First-principles data

When ScAgCd2 (Fm-3m) is calculated with rSCAN, the average DOS within approximately ±0.2 eV of the Fermi level is 0.438 states/eV per atom and the average band velocity magnitude at E<sub>F</sub> is 5.808 10⁵ m/s. We ran r²SCAN+SOC on NbMoGe4 (C2/m) and found that its E<sub>form</sub> is -0.2 eV/atom. We ran PET-OMat-S (machine-learned potential) on NaAgGa<sub>2</sub>Te<sub>4</sub> (I-4, tetragonal) (-1.5% (001) biaxial strain) and found that its E(ε) − E(0) is 1.524 meV per atom and its mean in-plane stress σ<sub>∥</sub> (positive = tensile) is -0.477 GPa. When MgH4O2I2 (C2/m) is calculated with DFT-LDA (remark: doubtful: it includes the strain energy of another functional's geometry), the E<sub>form</sub> is -1.4 eV/atom. We ran r2SCAN meta-GGA on LaYGaZn (F-43m, cubic) and found that its V/N is 25 Å3/atom. We ran PBE0 on Lu<sub>2</sub>Al<sub>2</sub>GaN<sub>5</sub> (R-3m, rhombohedral) (-3.6% uniaxial strain parallel to [1-100]) and found that its theoretical minimum direct band gap is 3.606 eV. When Nb<sub>3</sub>VS<sub>10</sub> (Pm, monoclinic) is calculated with rVV10, the first-shell ⟨d⟩ at the S site is 2.386 Å. We ran DFT (PBEsol) on AlSbO<sub>4</sub> (Cmcm, orthorhombic) (remark: doubtful: two programs disagree under PBEsol) and found that its E<sub>form</sub> is -1.9 eV/atom.